Computed values

SevenNet-l3i5+D3(BJ) (machine-learned potential) gives γ-silicon nitride (Fd-3m) an energy per atom referenced to the P63/m structure of 81.79 meV atom⁻¹.